Crystal; Symmetry; System; Theory; Remark; Density of states within about 0.2 eV of the Fermi level [states/eV per atom]
CuSn2; Fm-3m; (111) surface, 11.1 Å film; HSE06; doubtful; 0.428
Ag9Cu(110) surface; P4/m, tetragonal; 13.5 Å slab; HSE06; -; 0.245
FeAlGe; P4/nmm, tetragonal; -; mTASK; -; 0.485
Mg2Rh2Si; P4/mbm; (100) surface, 12.1 Å film; r²SCAN+SOC; -; 0.533